{"formula": "Sr2(CN2)F2", "sg": "P-3m1", "xc": "r2SCAN+rVV10", "energy of formation [eV per atom]": -2.41}
{"formula": "YHfNi", "sg": "Cmcm", "xc": "r²SCAN", "energy of formation [eV per atom]": -0.23}
{"formula": "ordered In0.5Al0.5O", "sg": "R-3m", "xc": "r²SCAN", "energy of formation [eV per atom]": -2.39}
{"formula": "Cu2MgIn2S5", "sg": "Cm", "xc": "r²SCAN", "energy of formation [eV per atom]": -0.82}
{"formula": "Pt3Si", "sg": "Pm-3m", "xc": "r²SCAN", "energy of formation [eV per atom]": -0.31, "measured": "Pt3Si (phase not stated): formation enthalpy -211 kJ/mol (298 K)"}
{"formula": "CrGeSbO6", "sg": "P42nm", "xc": "r2SCAN+U", "energy of formation [eV per atom]": -1.97}
{"formula": "ε-elemental iron", "case": "no spin", "xc": "r²SCAN", "energy of formation [eV per atom]": 0.66}
{"formula": "D022 TaGa3", "xc": "r²SCAN", "energy of formation [eV per atom]": -0.20}
{"formula": "GdV2O4", "sg": "I41/amd", "xc": "r²SCAN", "energy of formation [eV per atom]": -2.94}
{"formula": "Y2O2Te", "sg": "I4/mmm", "xc": "r2SCAN+rVV10", "energy of formation [eV per atom]": -3.30}
{"formula": "Cr23C6-type Fe23B6", "sg": "Fm-3m", "xc": "r²SCAN", "energy of formation [eV per atom]": -0.12}
{"formula": "SrMg3Si4O12", "sg": "C2", "xc": "r²SCAN", "energy of formation [eV per atom]": -3.09}
{"formula": "Hf2TiO6", "sg": "Pbcn", "xc": "r²SCAN", "energy of formation [eV per atom]": -3.62}
{"formula": "B2 ScMg", "xc": "r²SCAN", "energy of formation [eV per atom]": -0.04}
{"formula": "Nb2Pt3", "sg": "I4/mmm", "xc": "r²SCAN", "energy of formation [eV per atom]": -0.67}
{"formula": "lithium metaantimonate", "sg": "R-3", "xc": "r²SCAN", "energy of formation [eV per atom]": -1.82}